First-principles data

Task: estimate the DFT-PBEsol result for W substituting for Re in K4Re2OCl10 (space group Fmmm) (1 in 4) (remark: not the ground state).
Answer: net spin magnetisation per cell 5 μB